DFT results

Within DFT (r2SCAN), MgZnO2 (Pmc21) with 6.25% of the Zn sites occupied by Sb (1.3×10²¹ cm⁻³) (ordered alloy, periodic array of neutral dopants, at the undoped r2SCAN lattice, site symmetry m) (remark: not checked against measurements; another form is close in energy, and other methods may prefer it) is found to have a lattice strain along a if the cell were freed of 0.370 %, a lattice strain along b if the cell were freed of 0.469 %, a lattice strain along c if the cell were freed of 0.979 %, a linear lattice strain per dopant density of 4.58 Å³ and a theoretical change in the band gap from the dopants' lattice strain alone of -0.066 eV.